Simulation summary

Task: estimate the MVS result for a substitutional Ag impurity at the Mg site (site 2 of 6) in ordered Mg0.75Zn0.25O (R3m, No. 160) (16.7% Ag doping).
Answer: total spin magnetic moment of the cell 1.001 Bohr magnetons and largest single-site spin moment (m_max) 0.390 Bohr magnetons